First-principles data

## C adatom on bare InP(110)
PBEsol results
remark: the same calculation in r2SCAN+rVV10 missed its lab check on barriers; the adatom is metastable, as it's lower once it enters or rearranges the surface; it may sink or react before it hops; the saddle lies beneath the surface
hopping diffusion barrier in the second easiest direction: 1.476 eV

## single Ti adatom on bare C54-TiSi2(001)
rev-vdW-DF2 results
remark: the same calculation in r2SCAN+rVV10 missed its lab check on barriers; the adatom is only metastable, as it can enter the surface; the adatom is metastable, as it's lower once it enters or rearranges the surface; it may sink or react before it hops; the thin slab distorts; the surface is metastable, as it has a lower form
hopping diffusion barrier in the second easiest direction: 0.360 eV

## lone copper adatom on a pseudomorphic Ru monolayer film on Mo(110)
RPBE results
remark: not checked against measurements; probably depends on the cell's size; the added element's arrangement is assumed
hopping diffusion barrier in the second easiest direction: 0.453 eV

## single Co adatom on W-substituted Cu(100) (W in 1/4 of the top layer)
PBEsol results
remark: not checked against measurements; a lower site may have been missed; the adatom is metastable, as it's lower once it enters or rearranges the surface; the adatom is partly embedded, or the surface buckles under it; probably depends on the cell's size; the added element's arrangement is assumed
hopping diffusion barrier in the second easiest direction: 0.646 eV